Computed values

A H interstitial defect next to Hf-site Ta (H<sub>i</sub>–Ta<sub>Hf</sub>) in HfO<sub>2</sub> (space group #29) (charge -3, spin 1/2, about C1 symmetry, nucleus: O with 3 Hf at 2.04 to 2.61 Å and 1 Ta at 2.11 Å, 2.11 Å from the atom with the most spin) was studied in HSE (remark: the electron may be partly the host's own), where its isotropic ¹⁷O hyperfine coupling a equals -0.33 MHz, its axial ¹⁷O hyperfine coupling b (A∥ = a + 2b) equals -4.74 MHz, its net spin on the atom (in its Voronoi cell) equals 0.040 electrons and its net p spin on the atom (in its PAW sphere) equals 0.013 electrons.